Calculations on N on Ga's site in wurtzite GaN (P63mc) (charge -2, spin 1, about C1 symmetry, nucleus: Ga with 4 N at 1.91 to 1.94 Å, 2.72 Å from the atom with the most spin) with r2SCAN on HSE06 geometries (remark: the state is in doubt; the ground state is unsure; the isotropic part lacks core polarization; in a test radical the isotropic part was over 25% off the all-electron value) yield an isotropic hf interaction constant a of ⁶⁹Ga of 153 MHz and a ⁶⁹Ga anisotropic hyperfine parameter b (A∥ = a + 2b) of 10.6 MHz.